QSGW with the vertex predicts that ZrSnTe4 (Cmc21) has a quasiparticle band gap from QSGW including vertex corrections of 0.44 eV and a smallest direct gap in vertex-corrected quasiparticle self-consistent GW of 0.47 eV.